{"compound": "ordered W0.75Mo0.25N", "space_group": "Pmn2_1", "method": "DFT (r2SCAN)", "a-axis length [Å]": 5.749, "b lattice parameter [Å]": 5.718, "cell parameter along the c axis [Å]": 4.945, "mass per unit volume [g/cm^3]": 14.37, "mean nearest-neighbour distance [Å]": 2.168, "shortest interatomic distance [Å]": 2.157}
{"compound": "SrPt6Ga4", "space_group": "P-6m2", "system": "Pb substituting for Ga (9-fold site), 1 in 12", "method": "DFT (r2SCAN)", "a-axis length [Å]": 7.382, "cell parameter along the c axis [Å]": 4.004, "average of the 9 shortest interatomic distances from the doping site [Å]": 2.758, "relative variation of the volume per atom [%]": 2.655}
{"compound": "L12 TaIr3", "space_group": "Pm-3m", "system": "Fe substituting for Ir, substitution level 1/24", "method": "DFT (r2SCAN)", "a-axis length [Å]": 3.889, "average of the 12 shortest interatomic distances from the doping site [Å]": 2.721, "relative variation of the volume per atom [%]": -0.704}
{"compound": "Ag2HPS4", "space_group": "P1", "system": "Si substituting for P, 1 in 4", "method": "DFT (r2SCAN)", "a-axis length [Å]": 5.545, "b lattice parameter [Å]": 5.554, "cell parameter along the c axis [Å]": 6.408, "average of the 4 shortest interatomic distances from the doping site [Å]": 2.132, "relative variation of the volume per atom [%]": 0.627}
{"compound": "Ba2CuZn7", "space_group": "P-4m2", "method": "DFT (r2SCAN)", "remark": "doubtful: the k-mesh, or the interpolation on it, may be too coarse", "a-axis length [Å]": 4.462, "cell parameter along the c axis [Å]": 10.92}
{"compound": "Hg3AsS4Br", "space_group": "P6_3mc", "system": "In substituting for Hg, substitution level 1/12", "method": "DFT (r2SCAN)", "a-axis length [Å]": 7.529, "cell parameter along the c axis [Å]": 9.523, "average of the 3 shortest interatomic distances from the doping site [Å]": 2.549, "relative variation of the volume per atom [%]": 0.527}
{"compound": "Cu2InMnSe4", "space_group": "I-42m", "system": "Ni substituting for Mn, substitution level 1/4", "method": "DFT (r2SCAN)", "a-axis length [Å]": 5.712, "cell parameter along the c axis [Å]": 11.31, "average of the 4 shortest interatomic distances from the doping site [Å]": 2.354, "relative variation of the volume per atom [%]": -1.360}
{"compound": "Sb2Se2Te", "space_group": "R-3m", "system": "S substituting for Se, 1 in 14", "method": "r2SCAN+D3(BJ)", "a-axis length [Å]": 4.107, "cell parameter along the c axis [Å]": 29.46, "average of the 3 shortest interatomic distances from the doping site [Å]": 2.679, "relative variation of the volume per atom [%]": -0.418}
{"compound": "Sn2Ge9Si", "space_group": "Cm", "system": "Pb substituting for Sn (next to 4 Ge), substitution level 1/4", "method": "DFT (r2SCAN)", "a-axis length [Å]": 21.43, "b lattice parameter [Å]": 4.113, "cell parameter along the c axis [Å]": 7.149, "average of the 4 shortest interatomic distances from the doping site [Å]": 2.644, "relative variation of the volume per atom [%]": 0.833}
{"compound": "HfCu8In3", "space_group": "P1", "method": "DFT (r2SCAN)", "a-axis length [Å]": 4.967, "b lattice parameter [Å]": 4.967, "cell parameter along the c axis [Å]": 8.633}
{"compound": "SrMgZn2Si2", "space_group": "C2/m", "method": "DFT-PBEsol", "remark": "doubtful: the k-mesh, or the interpolation on it, may be too coarse", "a-axis length [Å]": 7.257, "b lattice parameter [Å]": 4.213}
{"compound": "ordered Cd0.25Hg0.75Te", "space_group": "Amm2", "system": "Au substituting for Hg (site 1 of 2), substitution level 1/12", "method": "DFT (r2SCAN)", "a-axis length [Å]": 4.596, "b lattice parameter [Å]": 9.268, "cell parameter along the c axis [Å]": 13.15, "average of the 4 shortest interatomic distances from the doping site [Å]": 2.726, "relative variation of the volume per atom [%]": -1.280}
{"compound": "CsCl-type RhIn", "system": "Zr substituting for In, 6.25% Zr doping", "method": "DFT (r2SCAN)", "a-axis length [Å]": 3.208, "average of the 8 shortest interatomic distances from the doping site [Å]": 2.775, "relative variation of the volume per atom [%]": 0.356}
{"compound": "In2GaSb3", "space_group": "P3m1", "system": "Se substituting for Sb (site 4 of 6), substitution level 1/18", "method": "DFT (r2SCAN)", "a-axis length [Å]": 4.518, "cell parameter along the c axis [Å]": 22.40, "average of the 4 shortest interatomic distances from the doping site [Å]": 2.739, "relative variation of the volume per atom [%]": -0.374}
{"compound": "Cd2HgSeTe2", "space_group": "Cmc2_1", "method": "hybrid DFT (HSE06)", "a-axis length [Å]": 13.63, "b lattice parameter [Å]": 7.860, "cell parameter along the c axis [Å]": 7.439, "mass per unit volume [g/cm^3]": 6.330, "mean nearest-neighbour distance [Å]": 2.723, "shortest interatomic distance [Å]": 2.661}
{"compound": "BaPdSiGe2", "space_group": "I4mm", "system": "Sn substituting for Ge, substitution level 1/10", "method": "DFT (r2SCAN)", "a-axis length [Å]": 4.567, "cell parameter along the c axis [Å]": 10.27, "average of the 4 shortest interatomic distances from the doping site [Å]": 2.721, "relative variation of the volume per atom [%]": 1.663}
{"compound": "Sc2Cu2Zn", "space_group": "P4/mbm", "system": "Ag substituting for Zn, substitution level 1/6", "method": "DFT (r2SCAN)", "a-axis length [Å]": 7.067, "cell parameter along the c axis [Å]": 3.395, "average of the 14 shortest interatomic distances from the doping site [Å]": 3.107, "relative variation of the volume per atom [%]": 0.532}
{"compound": "LiLa3Ti4O12", "space_group": "Cm", "method": "DFT (r2SCAN)", "a-axis length [Å]": 7.807, "b lattice parameter [Å]": 7.734, "cell parameter along the c axis [Å]": 7.841}
{"compound": "InGa5PSb5", "space_group": "P3m1", "system": "Si substituting for Ga (site 1 of 5), substitution level 1/20", "method": "DFT (r2SCAN)", "a-axis length [Å]": 4.318, "cell parameter along the c axis [Å]": 21.16, "average of the 4 shortest interatomic distances from the doping site [Å]": 2.623, "relative variation of the volume per atom [%]": 0.260}
{"compound": "La2Ni3AlGe4", "space_group": "C222", "method": "DFT (r2SCAN)", "a-axis length [Å]": 5.893, "b lattice parameter [Å]": 5.894, "cell parameter along the c axis [Å]": 10.18}
{"compound": "Co2Ni3Si10", "space_group": "I4/mmm", "system": "Al substituting for Si (site 3 of 3), 2.5% Al", "method": "DFT (r2SCAN)", "a-axis length [Å]": 3.781, "cell parameter along the c axis [Å]": 26.68, "average of the 4 shortest interatomic distances from the doping site [Å]": 2.363, "relative variation of the volume per atom [%]": 0.282}
{"compound": "YCuS2", "space_group": "P2_12_12_1", "method": "DFT (r2SCAN)", "a-axis length [Å]": 4.210, "b lattice parameter [Å]": 6.059, "cell parameter along the c axis [Å]": 12.56}
{"compound": "CsRb2Au3As2", "space_group": "R-3m", "system": "Ag substituting for Au, substitution level 1/12", "method": "DFT (r2SCAN)", "a-axis length [Å]": 6.430, "cell parameter along the c axis [Å]": 20.92, "average of the 2 shortest interatomic distances from the doping site [Å]": 2.545, "relative variation of the volume per atom [%]": -0.190}
{"compound": "LiAg2SbSe4", "space_group": "I-4", "system": "Cd substituting for Ag (site 2 of 2), substitution level 1/8", "method": "DFT (r2SCAN)", "a-axis length [Å]": 6.046, "cell parameter along the c axis [Å]": 11.80, "average of the 4 shortest interatomic distances from the doping site [Å]": 2.675, "relative variation of the volume per atom [%]": 1.058}
{"compound": "LaZnGe2", "space_group": "Cmcm", "method": "DFT-PBEsol", "a-axis length [Å]": 4.409, "b lattice parameter [Å]": 16.97, "cell parameter along the c axis [Å]": 4.443, "mass per unit volume [g/cm^3]": 6.985, "mean nearest-neighbour distance [Å]": 2.643, "shortest interatomic distance [Å]": 2.415}
{"compound": "Ca5Pb3", "space_group": "P6_3/mcm", "system": "Ga substituting for Pb, substitution level 1/12", "method": "DFT (r2SCAN)", "a-axis length [Å]": 9.402, "cell parameter along the c axis [Å]": 6.879, "average of the 11 shortest interatomic distances from the doping site [Å]": 3.447, "relative variation of the volume per atom [%]": -0.710}
{"compound": "LaLuTa2O8", "space_group": "P2", "method": "DFT (r2SCAN)", "a-axis length [Å]": 5.188, "b lattice parameter [Å]": 5.601, "cell parameter along the c axis [Å]": 5.372}
{"compound": "GaAl5As6", "space_group": "C222", "system": "Cd substituting for Al (site 1 of 3), substitution level 1/10", "method": "DFT (r2SCAN)", "a-axis length [Å]": 5.670, "b lattice parameter [Å]": 17.32, "cell parameter along the c axis [Å]": 5.678, "average of the 4 shortest interatomic distances from the doping site [Å]": 2.616, "relative variation of the volume per atom [%]": 1.620}
{"compound": "MgHg2MnTe4", "space_group": "P-4m2", "method": "hybrid DFT (HSE06)", "a-axis length [Å]": 4.611, "cell parameter along the c axis [Å]": 12.88, "mass per unit volume [g/cm^3]": 6.006, "mean nearest-neighbour distance [Å]": 2.797, "average distance from Mn to its 4 nearest neighbors [Å]": 2.769}
{"compound": "Sn5Ge3Si4", "space_group": "P3m1", "system": "Sb substituting for Ge (site 1 of 3), 1 in 9", "method": "DFT (r2SCAN)", "a-axis length [Å]": 4.210, "cell parameter along the c axis [Å]": 21.12, "average of the 4 shortest interatomic distances from the doping site [Å]": 2.760, "relative variation of the volume per atom [%]": 1.648}
{"compound": "Au4InSnSb2", "space_group": "I4/mmm", "system": "Pd substituting for Au (next to 2 In, 2 Sb and 2 Sn), substitution level 1/16", "method": "DFT (r2SCAN)", "a-axis length [Å]": 5.665, "cell parameter along the c axis [Å]": 11.43, "average of the 6 shortest interatomic distances from the doping site [Å]": 2.764, "relative variation of the volume per atom [%]": -0.724}
{"compound": "Hf2AgZn2", "space_group": "P4/mbm", "method": "DFT (r2SCAN)", "a-axis length [Å]": 6.702, "cell parameter along the c axis [Å]": 3.952, "mass per unit volume [g/cm^3]": 11.15, "mean nearest-neighbour distance [Å]": 2.614, "shortest interatomic distance [Å]": 2.479}